Calculated properties

With DFT-r2SCAN, we obtain for Hg substituting for Au in Mg5AuZn2 (space group I4/mcm) (25% Hg) an average of the 10 shortest interatomic distances from the doping site of 2.999 angstrom and a lattice volume change on a per-atom basis of 1.447 %. Calculations on a neutral zinc vacancy (VZn) in ordered Mg0.875Zn0.125 (space group #156) (72-atom cell, Mg-rich) with DFT-r2SCAN yield a formation energy of 0.89 eV. Calculations on titanium substituting for yttrium (TiY) in delafossite YCuO2 (space group #166) (1 in 7) with PBEsol+SOC yield a total spin magnetic moment of the cell of 0.999 μ_B, a largest on-site spin moment of 0.760 μ_B and a maximum magnitude of the site-projected orbital moment of 0.004 μ_B. With DFT (LDA), we obtain for Co2 La4 Sn5 (space group #12) (remark: doubtful: it includes the strain energy of another functional's geometry) an E_f of -0.65 eV per atom. Calculations on a (11-20)-oriented iridium monoboride surface (space group #187) (4.5 Å film) with SOGGA yield an electronic density of states near the Fermi level (within about 0.2 eV) of 0.630 states/eV per atom. With DFT-PBEsol, we obtain for tin substituting for magnesium (SnMg) in ordered Mg0.5Zn0.5La2 (space group #123) (1 in 4) an energy of substitution of -1.34 eV. Calculations on a film with its surfaces parallel to the (100) planes of Sc1 Sn1 Sr1 (about 7 Å thick (on the ordered crystal's own axes), with Mn for the outermost Sc) with rev-vdW-DF2 yield a magnetic moment per atom of 0.87 μB per atom. Calculations on neutral nitrogen at an interstitial site (N_i) in Al4 Ta1 Ti1 (space group #63) (36-atom cell, from the pure elements) with r2SCAN+SOC yield a formation energy of -0.67 eV. With DFT-r2SCAN, we obtain for a (10-10)-oriented Al1 Co1 F6 surface (space group #148) (4.3 Å film) a largest on-site spin moment of 3.173 μ_B. With DFT-PBEsol, we obtain for a (11-20)-oriented Ba2 Ir1 Ni1 Zn6 surface (space group #166) (9.9 Å film) an electron work function of 3.41 eV. With TM, we obtain for Yb3GdCu8 (space group P-4m2) (remark: doubtful: it includes the strain energy of another functional's geometry) a mixing enthalpy with respect to Fd-3m YbCu2 and Fd-3m GdCu2 of -2.698 meV/atom. With DFT-r2SCAN, we obtain for a (1 1 0)-oriented Bi2 Ni1 surface (space group #205) (9.2 Å film) an E_surf of 0.53 J m⁻².